## amorphous phase of InGaZnO<sub>4</sub> (3 K/ps quench), O atom (neighbours Ga at 1.91 Å (which has 5 O), In at 2.07 Å (5 O), In at 2.12 Å (5 O); 2.42 Å from the defect) at an O vacancy (charge +2; the missing O was bonded to 3 In and 1 Zn; nearest metals In at 2.2 Å, In at 2.3 Å, In at 2.6 Å, Zn at 2.7 Å and Ga at 3.1 Å), spectral broadening 1 eV, measured ZnO peak used as the energy calibration standard
r2SCAN with a full core hole results
remark: not checked against measurements; a learned potential made the glass
σ<sub>peak</sub> (O K-edge absorption, 1st of 5 peaks): 0.82 Mb
peak absorption cross section at the oxygen K edge (2nd peak out of 5): 0.78 Mb
σ<sub>abs</sub> at the 3rd of 5 O K-edge peaks: 0.79 Mb
absolute height of the 4th of 5 oxygen K-edge XAS peaks: 0.80 Mb
absolute height of the 5th of 5 oxygen K-edge XAS peaks: 0.39 Mb